Relaxed structures from a DFT study of a free-standing 1.02 nm diameter [110] nanowire of TaN (Fm-3m); 24 atoms per repeat

They can include metastable forms, forms that only their symmetry keeps from distorting, and reference structures, such as a clean host or a free molecule. Many lattices were held, and may come from another functional.

A wire (12 N and 12 Ta atoms), relaxed in PBEsol:
24
Lattice="3.111 0 0 0 20.6 0 0 -10.3 17.8401" pbc="T F F"
N 1.556 7.018 4.631
N 0 4.237 4.793
Ta 0 6.124 5.422
Ta 1.556 3.473 5.926
Ta 1.556 8.698 5.993
N 0 2.248 6.868
N 0 7.681 6.922
N 1.556 5.206 6.991
Ta 0 4.145 8.209
Ta 1.556 1.768 8.337
Ta 1.556 6.961 8.256
Ta 0 9.276 8.35
N 0 0.955 9.435
N 0 5.982 9.509
N 1.556 3.35 9.616
N 1.556 8.883 9.776
Ta 0 7.687 10.714
Ta 1.556 5.127 10.849
Ta 0 2.177 11.005
N 0 4.11 11.973
N 1.556 1.73 12.111
N 1.556 7.201 12.153
Ta 0 5.988 13
Ta 1.556 3.574 13.242

A wire (12 N and 12 Ta atoms, net moment 1.7 μB), relaxed in r2SCAN:
24
Lattice="3.111 0 0 0 20.6 0 0 -10.3 17.8401" pbc="T F F"
N 1.554 7.035 4.569
N 3.11 4.247 4.779
Ta 3.109 6.151 5.329
Ta 1.555 3.481 5.926
Ta 1.555 8.781 5.942
N 0 2.223 6.85
N 3.11 7.652 6.871
N 1.555 5.215 6.995
Ta 0 4.122 8.193
Ta 1.555 7.021 8.25
Ta 1.556 1.77 8.344
Ta 0 9.294 8.332
N 0.001 0.944 9.448
N 0 6 9.521
N 1.556 3.355 9.621
N 1.555 8.901 9.786
Ta 0 7.708 10.728
Ta 1.556 5.14 10.907
Ta 0.002 2.096 11.06
N 0 4.049 11.962
N 1.557 1.673 12.147
N 1.556 7.215 12.166
Ta 0 5.974 13.021
Ta 1.556 3.55 13.336

A wire (12 N and 12 Ta atoms), relaxed in r2SCAN:
24
Lattice="3.111 0 0 0 20.6 0 0 -10.3 17.8401" pbc="T F F"
N 1.554 7.035 4.57
N 3.11 4.248 4.779
Ta 3.109 6.149 5.329
Ta 1.555 3.481 5.926
Ta 1.555 8.781 5.942
N 0 2.224 6.85
N 3.11 7.653 6.871
N 1.555 5.215 6.994
Ta 0 4.122 8.192
Ta 1.555 7.022 8.249
Ta 1.556 1.771 8.343
Ta 0 9.295 8.332
N 0.001 0.944 9.448
N 0 5.999 9.521
N 1.556 3.355 9.622
N 1.555 8.901 9.786
Ta 0 7.707 10.728
Ta 1.556 5.14 10.908
Ta 0.002 2.096 11.059
N 0 4.049 11.962
N 1.557 1.674 12.146
N 1.556 7.214 12.166
Ta 0 5.974 13.023
Ta 1.556 3.55 13.336
